- bare (010) β-Ga2O3, surface Ga atom (bonded to H and 3 O; 0.2 Å below the adsorbate-free surface's top heavy atom) beside reacted SiHMe3 (split into C3H9Si (on O) and H (on Ga)), coverage 0.73 per nm²: r²SCAN ΔSCF on r²SCAN+rVV10 geometries (remark: its lab check passed, but had no case like this; the surface is metastable, as it has a lower form; its calibration, in a metal, may not carry over; other products may be lower) core-level Ga 2p3/2 binding energy (from the vacuum level of the adsorbate-free surface, calibrated to one measured line) 1122.69 eV